Formula; Space group; Functional; VB spin splitting [meV]; Spin-orbit-induced spin splitting in the conduction band [meV]
monoclinic C32H30Cl2N6Pd; C2, #5; r²SCAN + spin-orbit coupling; 9; 5